Calculated properties

We ran rSCAN on GaBNSb (P3m1) (+3.6% biaxial strain in the (0001) plane, other dimensions held) and found that its electronic density of states near the Fermi level (within about 0.2 eV) is 0.132 states/eV per atom.
When trigonal C3NbTa4Ti (P3m1) is calculated with DFT (LDA) (remark: doubtful: the k-mesh, or the interpolation on it, may be too coarse), the electronic density of states near the Fermi level (within about 0.2 eV) is 0.471 states/eV per atom.
We ran DFT-PBEsol on orthorhombic RuTi5 (Cmmm) (+3% strain along [100], no Poisson relaxation) and found that its electronic density of states near the Fermi level (within about 0.2 eV) is 1.298 states/eV per atom, its strain energy per atom is 9.779 meV atom⁻¹ and its axial stress under uniaxial loading (tensile positive) is 6.378 GPa.
When MnGaAl (P42/mmc) is calculated with WC, the electronic density of states near the Fermi level (within about 0.2 eV) is 0.503 states/eV per atom, the degree of spin polarisation around EF is -2.49 % and the largest local spin magnetic moment μ_spin is 1.381 Bohr magnetons.
When trigonal AgAlCo2 (P3m1) is calculated with DFT-r2SCAN, the electronic density of states near the Fermi level (within about 0.2 eV) is 0.436 states/eV per atom, the average vF is 4.274 10⁵ m/s, the degree of spin polarisation around EF is -35.41 % and the largest local spin magnetic moment μ_spin is 2.080 Bohr magnetons.
We ran DFT (LDA) on tetragonal La2NiO2 (I4/mmm) (remark: doubtful: the cell's symmetry or starting geometry may have kept it from a lower structure) and found that its electronic density of states near the Fermi level (within about 0.2 eV) is 0.570 states/eV per atom and its largest local spin magnetic moment μ_spin is 0.000 Bohr magnetons.
We ran vdW-DF2 on rhombohedral ordered ZrW0.5Mo1.5 (R-3m) and found that its electronic density of states near the Fermi level (within about 0.2 eV) is 0.586 states/eV per atom.
When tetragonal Cu3Mg2Sc (P4/mmm) (constrained to the Mg2ScPd3 lattice) is calculated with DFT-PBEsol, the electronic density of states near the Fermi level (within about 0.2 eV) is 0.417 states/eV per atom.
We ran DFT (LDA) on rhombohedral CNaO3 (R-3c) and found that its electronic density of states near the Fermi level (within about 0.2 eV) is 0.787 states/eV per atom.
When Y4Au3Li (P4/mmm) (+1.2% biaxial strain in the (001) plane) is calculated with DFT-HSE06, the electronic density of states near the Fermi level (within about 0.2 eV) is 0.486 states/eV per atom, the strain energy per atom is 3.044 meV atom⁻¹ and the mean biaxial stress (tension positive) is 1.605 GPa.
We ran MN15-L on orthorhombic AgMgSr2 (Amm2) and found that its electronic density of states near the Fermi level (within about 0.2 eV) is 0.838 states/eV per atom and its average vF is 3.729 10⁵ m/s.
When hexagonal CaMg3 (P63/mmc) (constrained to the Mg3Y lattice) is calculated with DFT-HSE06, the electronic density of states near the Fermi level (within about 0.2 eV) is 0.487 states/eV per atom.